Calculated properties

formula & method & remark & result \\
\hline
Pt contact to H-terminated diamond(111) & DFT-r2SCAN & - & interface energy E_int 0.71 J/m² \\
film of cubic BP(110) on cubic GaN(110) & r2SCAN+rVV10 with HSE06 band edges & - & barrier height for holes going from the film to the substrate 2.02 eV \\
Ru2Si contact to AlN(0001) & r2SCAN with HSE06 band edges & this method failed its lab check & E_c − E_F at the interface 2.39 eV; E_F − E_v at the interface 3.21 eV \\
P63/mcm Nb5N6(0001) on P6322 BaAl2O4(0001) & r2SCAN+rVV10 & this method failed a lab check: work of separation & separation work 3.61 J/m² \\
Pt3Pb contact to Si(001) & r2SCAN with HSE06 band edges & this method failed its lab check & E_c − E_F at the interface 0.62 eV; E_F − E_v at the interface 0.50 eV \\
ZrSi contact to InAlAs2(110) & r2SCAN with HSE06 band edges & this method failed a lab check: a barrier's change between two contacts on one III–V crystal; this method failed a lab check: a barrier's change between two nitrides or other such compounds on Si or Ge & E_c − E_F at the interface 0.43 eV; E_F − E_v at the interface 0.93 eV \\
junction between GaAsP (18.75% P) and ZnMgS (18.75% Zn) on Ge(110) & HSE06 with spin–orbit coupling & - & barrier height for holes going from the first layer to the second layer 2.312 eV; computed energy gap of the first layer 1.440 eV; computed energy gap of the second layer 4.110 eV \\
cubic La(100)/trigonal Pr2O2Se(01-11) contact & r2SCAN+rVV10 with HSE06 band edges & this method failed a lab check: a barrier's change between two metals on one substrate; 4f levels left out & E_c − E_F at the interface 0.36 eV; E_F − E_v at the interface 2.64 eV \\
V3Rh contact to diamond(110) & r2SCAN with HSE06 band edges & this method failed its lab check & E_c − E_F at the interface 4.20 eV; E_F − E_v at the interface 1.10 eV \\
tetragonal ScVO4(100)/tetragonal HfSiO4(100) & r2SCAN+rVV10 & - & separation work 2.07 J/m²; minimum atom–atom distance between film and substrate 2.10 Å; interface dipole potential step ΔV -0.17 eV \\
hexagonal Pt2B(0001)/cubic Si(111) contact & r2SCAN+rVV10 with HSE06 band edges & this method failed a lab check: a barrier's change between two metals on one substrate & E_c − E_F at the interface 0.93 eV; E_F − E_v at the interface 0.19 eV \\
TiS on GaN(000-1) & DFT-r2SCAN & - & interface energy E_int -0.05 J/m² \\
Pca21 HfO2(110) on Fmmm Cs2P3(100) & r2SCAN+rVV10 with HSE06 band edges & - & barrier height for holes going from the film to the substrate -3.26 eV; barrier height for electrons going from the substrate to the film 1.39 eV \\
tetragonal Pt2Si(112)/orthorhombic Sb2S3(100) & r2SCAN+rVV10 & this method failed a lab check: work of separation & separation work 0.79 J/m² \\
TiH2 contact to c-BN(001) & DFT-r2SCAN & - & interface energy E_int 2.72 J/m² \\
Y5Sn3 contact to 4H-SiC(0001) & r2SCAN with HSE06 band edges & this method failed its lab check & E_c − E_F at the interface 1.80 eV; E_F − E_v at the interface 1.33 eV \\